Ba2ZnMoO6 in Fm-3m | r²SCAN+rVV10 | density: 6.70 g/cm3 | E_compound − E_competing phases: -22 meV per atom | atomisation energy per atom: 5.59 eV per atom
Ni2CuB in Pnma | r²SCAN | density: 8.44 g/cm3 | atomisation energy per atom: 5.01 eV per atom | density of states at the Fermi level: 0.512 per eV per atom
ordered Ga0.75Al0.25N in P3m1 | r²SCAN | density: 5.45 g/cm3 | E_compound − E_competing phases: 5 meV per atom | atomisation energy per atom: 4.80 eV per atom
Rb2TiTeO6 in Fm-3m | r²SCAN+rVV10 | density: 5.93 g/cm3 | E_compound − E_competing phases: 81 meV per atom | atomisation energy per atom: 4.68 eV per atom
Sr3MgO in Pm-3m | r²SCAN | density: 3.37 g/cm3 | E_compound − E_competing phases: 70 meV per atom | atomisation energy per atom: 3.14 eV per atom | density of states at the Fermi level: 0.72 per eV per atom
V2WO6 in P42/mnm | r²SCAN | density: 6.69 g/cm3 | E_compound − E_competing phases: -20 meV per atom | atomisation energy per atom: 6.36 eV per atom; vs lab value: density = 6.64 g/cm³ (trirutile, powder, X-ray density)
AgHg2AlTe4 in I-42m | r²SCAN | density: 6.59 g/cm3 | E_compound − E_competing phases: 2 meV per atom | atomisation energy per atom: 2.37 eV per atom
CuBeGaSe3 in Cm | r²SCAN | density: 5.20 g/cm3 | E_compound − E_competing phases: 27 meV per atom | atomisation energy per atom: 3.69 eV per atom
BiRhS in P2_13 | r²SCAN | density: 9.65 g/cm3 | E_compound − E_competing phases: -67 meV per atom | atomisation energy per atom: 4.03 eV per atom; vs lab value: density = 9.88 g/cm³ (pyrite-type derivative, 298 K, X-ray density)
HoRh6Ge4 in P-6m2 | r²SCAN | density: 10.58 g/cm3 | E_compound − E_competing phases: -37 meV per atom | density of states at the Fermi level: 0.35 per eV per atom
Zr2MoRu in Fm-3m | r²SCAN | density: 8.83 g/cm3 | E_compound − E_competing phases: 123 meV per atom | density of states at the Fermi level: 0.99 per eV per atom
antiperovskite Sc3InC in Pm-3m | r²SCAN | density: 4.63 g/cm3 | E_compound − E_competing phases: -176 meV per atom | atomisation energy per atom: 5.22 eV per atom | density of states at the Fermi level: 0.07 per eV per atom
zinc-blende MgSe in F-43m | r²SCAN | density: 3.26 g/cm3 | E_compound − E_competing phases: 5 meV per atom | atomisation energy per atom: 3.59 eV per atom; vs lab value: MgSe (phase not stated): cohesive energy = 662 kJ/mol, or 3.43 eV per atom (heats of formation); MgSe (rock salt, Fm-3m): density = 4.2 g/cm³
Ni4P3S5 in R3 | r²SCAN | density: 4.67 g/cm3 | E_compound − E_competing phases: 54 meV per atom | atomisation energy per atom: 4.03 eV per atom | density of states at the Fermi level: 0.31 per eV per atom
Ni4Ir in I4/m | r²SCAN | density: 12.43 g/cm3 | E_compound − E_competing phases: 13 meV per atom | atomisation energy per atom: 5.14 eV per atom | density of states at the Fermi level: 1.25 per eV per atom
Li2HfN2 in P-3m1 | r²SCAN | density: 7.41 g/cm3 | E_compound − E_competing phases: -111 meV per atom | atomisation energy per atom: 5.18 eV per atom